We ran HSE06 hybrid DFT on an As_Ge center in PdBaGeSi2 (I4mm) (1/5 substitution) and found that its N(E) within ~0.4 eV of EF is 0.290 states/eV per atom.
We ran SOGGA11 on Ti3Ta4SiC4 (P3m1) and found that its N(E) within ~0.4 eV of EF is 0.496 states/eV per atom.
When a Bi_Pd center (site 3 of 4) in keithconnite (Pd20Te7) (1/20 substitution) is calculated with DFT (PBEsol), the N(E) within ~0.4 eV of EF is 0.470 states/eV per atom.
When Al4ScY5 (P4/mmm) is calculated with rev-vdW-DF2, the N(E) within ~0.4 eV of EF is 0.770 states/eV per atom.